First-principles data

Compound & System & Method & Remark & Log10 of the reaction probability per collision from the gas (300 °C, if the layer doesn't block it) \\
\hline
the reaction HCHO* → HCO* + H* on Ru(0001) precovered with 2.9 CH2CHCH2 per nm² & 1.02 nm² cell & harmonic transition-state theory on r2SCAN+rVV10//rev-vdW-DF2 & the same calculation in rev-vdW-DF2 missed its lab check on clean surfaces' barriers; any barrier to entering the layer is left out & 0.0 \\